Simulation summary

When Ti₃NbCo₄Cu₂ (Amm2) is calculated with r²SCAN, the mean distance from Nb to its 6 nearest neighbours is 2.489 Å.

When Mg₃Pt₄Zn (Fmmm) is calculated with MACE-MPA-0 (machine-learned potential), the volume is 15.5 Å³/atom.

When Sr4Ga12Al15Si (Imm2) is calculated with HSE12s, the density of states within about 0.4 eV of the Fermi level is 0.234 states/eV per atom.

We ran vdW-DF-cx on a neutral magnesium monovacancy (VMg) (site 5 of 5) in Mg₁₅Sb (P6̄m2) (48-atom cell, Sb-rich) (remark: doubtful: it includes the strain energy of another functional's geometry) and found that its formation energy is 0.71 eV.